Task: estimate the transition-state theory on rev-vdW-DF2//r²SCAN+rVV10 result for the reaction O-H* + HfCp(NMe2)3 → O-Hf(C5H5)(NMe2)2* + HNMe2 (HfCp(NMe2)3 = (cyclopentadienyl)tris(dimethylamido)hafnium) at a full inhibitor layer of trimethoxy(phenyl)silane (bound by SiPh(OMe)3 + H* → SiC8H11O2* + CH4O; 2.1 per nm²) on amorphous SiO2 surface with an OH density of 4.1 nm⁻² (surface cell area 1.45 nm², p = 10 Pa) (remark: not checked against measurements; an unconfirmed saddle; one patch of a glass that a learned potential made; the slab has a lower form; with estimated vibrations).
Answer: Arrhenius activation energy of the reaction from the adsorbed state (250 °C) 1.32 eV, log10 of the rate constant of the reaction from the adsorbed state in s⁻¹ (250 °C) -4.1, log10 of the reverse rate constant in s⁻¹ (250 °C) 10.8 and log10 of the reaction probability per collision (250 °C) -17.8